Simulation summary

According to LAK on r2SCAN geometries, an O atom (bonded to 2 Ga and 1 Zn at 1.80 to 1.85 Å) in amorphous ternary oxide containing gallium and zinc in a mole ratio of 1 to 2 (defect-free, quenched sample 7) (remark: such values missed their lab check; a learned potential made the glass) has a ¹⁷O quadrupolar coupling constant C_Q of 4.68 MHz. At the HSE06 level, a phosphorus dopant on a silicon site complexed with a titanium dopant on a silicon site in β-Si3N4 (charge 0, spin 1/2, about C1 symmetry, nucleus: Si with 4 N at 1.68 to 1.74 Å, 3.13 Å from the atom with the most spin) shows a spin density integrated over the atom's Voronoi cell of 0.003 electrons, an integrated s spin density inside the atomic PAW sphere of 0.002 electrons and a l = 1 component of the spin population in the atom's PAW sphere of 0.002 electrons. At the HSE06 level, a molybdenum dopant on a tin site in rutile SnO2 in P42/mnm (in its lowest form at each charge) (remark: the supercell may bias an open shell's anisotropy; not checked against measurements) shows a ΔE_form at ε_vol = -1.5% (hydrostatic), q = +1, EF at VBM of -87 meV, a ΔE_form at ε_vol = +1.5% (hydrostatic), q = +1, EF at VBM of 83 meV, a formation energy at -2% (001) biaxial strain relative to the unstrained crystal, charge state +1, Fermi level at the valence band maximum of -200 meV, a formation energy at +2% (001) biaxial strain relative to the unstrained crystal, charge state +1, Fermi level at the valence band maximum of 165 meV, a change in defect formation energy at -1% strain under uniaxial stress along [100], charge state +1, Fermi level at the VBM of -21 meV and a change in defect formation energy at +1% strain under uniaxial stress along [100], charge state +1, Fermi level at the VBM of 17 meV. According to r2SCAN-D4//ωB97X-D3(BJ), the gas-phase dissociation Ti(tBu)(OMe)3 → Ti(OMe)3 + tBu (remark: not checked against measurements) has an energy required to break the bond at T = 0 K of 2.03 eV. At the r2SCAN+rVV10 level, a surface Hf atom (bonded to 6 O, and to N of the adsorbate; 3.0 Å below the adsorbate-free surface's top heavy atom) beside the adsorbed product of the step O-Hf(NMe2)3* + H2O → O-Hf(NMe2)2(OH)* + HNMe2 (earlier: Hf(NMe2)4 binds at O-H and loses NMe2 as HNMe2) on amorphous HfO2 with a surface OH density of 6.7 nm⁻² (coverage 0.84 per nm²) (remark: one small patch, and a learned potential made the glass; the product may have lower forms) shows a min. Hf-O bond distance of 2.06 angstrom, a longest Hf-O bond distance of 2.27 angstrom and a distance from surface Hf to the bonded N atom of the adsorbate of 2.30 angstrom. According to r2SCAN-D4/SMD//B3LYP-D4 with 12 explicit outer waters, the complexation reaction [B(C2H3O2)(OH)2] + C2H4O2 → [B(C2H3O2)2(OH)(H2O)] in water (ligand, in any protonation state: acetate) (remark: not checked against measurements, and ωB97M-V/SMD's mean absolute error on binding constants is 2.5 log units) has a log Keq at 25 °C of 0.4. At the PBEsol ΔSCF on HSE06 geometries level, an O atom (bonded to 3 Hf at 1.99 to 2.27 Å; 3.3 Å from the defect's centre; 4.3 Å into the amorphous Hf0.5Zr0.5O2 from the interface) at interstitial H (charge -2; spin moment 1 μB; 4.5 Å into the amorphous Hf0.5Zr0.5O2 from the interface) in a stack of amorphous Hf0.5Zr0.5O2 on amorphous SiO2 (remark: atoms' shifts narrowly missed their lab check; one small model of the interface; includes a wider rearrangement of the stack) shows an initial-state part of ΔEB(O 1s) w.r.t. the mean EB of interior sites in amorphous Hf0.5Zr0.5O2 with the defect absent of -0.72 eV and a total minus initial-state O 1s BE shift, both measured from the mean line inside the amorphous Hf0.5Zr0.5O2 with the defect absent of 0.09 eV. According to optB88-vdW//rev-vdW-DF2, the reaction Ru(cymene)(chd)(g) + 43/3 O3(g) → Ru(s) + 16 CO2(g) + 11 H2O(g) (chd: 1,3-cyclohexadiene, cymene: p-cymene) (remark: this method missed its lab check, putting depositions too far uphill) has a ΔE_rxn (electronic) of -107.98 eV, a reaction free energy at 200 °C with each gas at 1 bar of -115.36 eV, a reaction free energy at 300 °C with each gas at 1 bar of -117.01 eV and a reaction free energy at 400 °C with each gas at 1 bar of -118.64 eV. At the r2SCAN with semicore states level, a Ga atom (bonded to 4 O at 1.81 to 1.90 Å) (the higher in coupling of 2 such) in amorphous ternary oxide containing gallium and zinc in a mole ratio of 5 to 1 (defect-free, quenched sample 7) (remark: such values missed their lab check; a learned potential made the glass) shows a ⁷¹Ga C_Q of 19.6 MHz. At the r2SCAN+rVV10 level, the band of the bend of OH bonded to Si (mixed with the Si-O stretch of OH bonded to Si; motion of the slab's own bonds; one mode per cell) at the reacting site after the step Hf-O-H* + SiMe3(NMe2) → Hf-O-SiMe3* + HNMe2 (earlier: HfCl4 binds at O-H and loses Cl as HCl, then H2O replaces the grafted group's Cl with OH, releasing HCl (three times)) on α-cristobalite SiO2(101) slab bearing 4.9 single silanols (≡Si-OH) per square nanometer of surface (1.6 nm² cell) (remark: not checked against measurements; the product may have lower forms) shows an infrared intensity per cell for polarization perpendicular to the surface of 0.0 km/mol. According to r2SCAN, interstitial H in amorphous In-La oxide (In:La = 5:1) (mean over sites, Fermi level at the conduction band minimum, against ½H2) (remark: a learned potential made the glass; not checked against measurements) has a formation energy at charge +1 of -0.85 eV and a formation energy in charge state -1 (hydride configurations only for charge -1) of 1.27 eV. According to r2SCAN + one-dimensional multiphonon theory with HSE06 coupling, interstitial boron in cubic C in Fd-3m (net spin 0 μB at charge +1 and 1 μB at charge 0, in a metastable form at charge +1) (remark: other routes probably dominate; such values missed their lab check badly, and real capture can be far faster) has a direct non-radiative multiphonon capture cross-section for holes at 300 K, defect initially in charge state 0 of 7e-19 cm². At the LAK on r2SCAN geometries level, an O atom (bonded to 3 In and 1 Ga at 1.94 to 2.29 Å) in amorphous ternary oxide containing indium and gallium in a mole ratio of 3 to 1 (defect-free, quenched sample 6) (remark: such values missed their lab check; a learned potential made the glass) shows a ¹⁷O quadrupolar coupling constant C_Q of -1.50 MHz. According to PBE0-D3(BJ)/SMD//B3LYP-D4, aqueous-phase In–O bond scission via O-attack of NH2OH on the In2O3 model cluster In(OH)2(H2O)-OIn(OH)2(H2O) (3 further explicit waters, etchant at 1 mol/L, a path on which the metal first binds the new group) (remark: this method missed its lab check; the change with temperature is unreliable; the metal has fewer neighbors than in many solids, so may react far more easily than its film; the metal may hold too few waters; ωB97M-V's barriers on metals are below measured ones; forms with a further bridge, which can be much lower, were left out) has a log10 of the pseudo-first-order Eyring rate constant per bond in s⁻¹ at 80 °C and 1 mol/L etchant of 5.3. At the r2SCAN level, interstitial sulfur in tetragonal RuO2 in P42/mnm (most stable site, S next to 3 O, host Ru displaced off the lattice sites) (remark: run without spin, though r2SCAN would give the crystal moments; rough, from a coarse k-mesh) shows a defect relaxation volume of 17.6 Å³. At the RPBE + transition-state theory with a kT/h prefactor level, an N dangling bond (backed by two Si) near the interface of Si3N4 on the polar faces of Al0.25Ga0.75N (4.8 Å into the amorphous Si3N4 from interface 2, the N face, (000-1), of Al0.25Ga0.75N against Si3N4, total charge 0, reaction: N-H + H′2 → N-H′ + HH′) (remark: one path at one site in one model; more than one step, with one saddle converged; HSE06 and r2SCAN have different tops; not checked against measurements) shows a log10 of the forward rate constant (s⁻¹) from the ZPE-corrected barrier at 125 °C of -6.0, a log10 of the forward rate constant (s⁻¹) from the ZPE-corrected barrier at 400 °C of 1.9, a zero-point-corrected log10 of the reverse reaction rate in s⁻¹ at 125 °C of -6.0 and a zero-point-corrected log10 of the reverse reaction rate in s⁻¹ at 400 °C of 1.9. According to PBEsol, Ge at the coincidence interface of Ru(0001) with bcc Ta(110) (one solute atom per 0.76 nm², matched at 6:5 surface cells, rotated by 19.5°, Ta strained by 0.2% and -1.8%) (remark: not checked against measurements; an idealized interface, with no sites tried inside the Ta) has an E_seg,min (from a bulk Ru substitutional site, negative if bound) of -0.54 eV. At the harmonic transition-state theory on rev-vdW-DF2 level, BH2OC(CH3)(CHC(CH3)(O))(ads) → BHOC(CH3)(CHC(CH3)(O))(ads) + H(ads) on Ir(100) (remark: this method missed its lab check on barriers; no saddle was found on the path) shows a 300 °C reverse rate constant per site at unit coverages, log10(k/s⁻¹) of 8.0 and a log₁₀ of the surface reaction probability per collision from the gas phase at 300 °C of 0.0. At the RPBE//rev-vdW-DF2 level, surface Co(CO)2 splitting into Co(CO) and CO, all adsorbed, on Al/Co-terminated CoAl(110) precovered with 5.5 AlCl per nm² (0.91 nm² cell) (remark: the layer rearranges into a higher form than its reference, and a lower one may exist; no saddle, as the path falls straight to the products) shows a top of the proposed energy profile, referenced to the adsorbed reactant of 0.23 eV. According to r2SCAN+rVV10, a free-standing TiO2(110) thin film (rutile, P42/mnm, 6 cation layers) (2×1 cell, bare, doped with 1 La for Ti and 1 F for O per 38 Å² cell, dopants in the outermost cation layer) (remark: not checked against measurements) has a mean bond-vector displacement upon doping in cation plane 1 from the face nearest the dopants of 0.44 angstrom, a mean bond-vector displacement upon doping in cation plane 2 from the face nearest the dopants of 0.06 angstrom, a mean bond-vector displacement upon doping in cation plane 3 from the face nearest the dopants of 0.02 angstrom, a mean bond-vector displacement upon doping in cation plane 4 from the face nearest the dopants of 0.01 angstrom, a mean bond-vector displacement upon doping in cation plane 5 from the face nearest the dopants of 0.00 angstrom and a mean bond-vector displacement upon doping in cation plane 6 from the face nearest the dopants of 0.00 angstrom. According to RPBE ΔSCF on r2SCAN+rVV10 geometries, a Cl atom (in Cl4W; bonded to W, and to 2 Co of the surface; Cl-W 2.40 Å, Cl-surface Co 2.53 to 2.61 Å) of reacted WCl6 (split into Cl4W (on Co) and 2 × Cl (on Co)) on pristine cobalt (0001) substrate (coverage 1.19 per nm²) (remark: its lab check passed, but had no case like this; other products may be lower) has an EB(Cl 2p3/2) (EF = 0, calibrated to one experimental line) of 198.85 eV. According to LDA, polar Pca2₁ ZrO2 with cation-site fractions of 6.25% Ge and 6.25% Ce (stress-free, one quasi-random Zr28Ge2Ce2O64 cell, single domain, axis 1 the long one and 3 along the polarization as counted from fluorite) (remark: not checked against measurements) has an effective piezoelectric coefficient d33,f of a clamped film along c of -8.56 pm/V. At the HSE06 level, a Ge monovacancy near the interface between GeO2 and Ge(001) (3.5 Å into the Ge from interface 1, at a site bonded to 4 Ge) (remark: one site in one model; one charge is only metastable; a nearby site is lower; a lower state of another sort isn't counted; not converged with the cell's size; this method missed its lab check) shows a vertical charge transition level above the Ge VBM (charge 0 → -1) of 0.19 eV, an E_rel (q: 0 → -1, after the vertical transition) of 0.25 eV, a vertical charge transition level above the Ge VBM (charge -1 → 0) of -0.33 eV, an E_rel (q: -1 → 0, after the vertical transition) of 0.27 eV and an offset ΔQ of the potential energy minima in the configuration coordinate diagram, 0/-1 of 11.5 amu^½ Å. According to r2SCAN+rVV10, a loss peak (mostly the Ge-H stretch of GeH bonded to three Si) in the infrared difference spectrum (after less before, reacting groups only, field normal to the surface, 20 cm-1 line width) of the step Si-H* + Hf(NEtMe)4 → Si-Hf(NEtMe)3* + HNEtMe on H-passivated Si0.5Ge0.5(100)-2×1 surface with one H atom per dimer atom (1.2 nm² cell) (remark: not checked against measurements; one random arrangement of the alloy; the product may have lower forms) has an equivalent single-line IR intensity of the bleach (peak-height basis, per cell) of 46 km/mol.